{"formula": "copper indium telluride (CuInTe2)", "sg": "#12", "xc": "rSCAN", "density of states within about 0.2 eV of the Fermi level [states/eV per atom]": 0.628, "mean Fermi velocity [10⁵ m/s]": 5.616}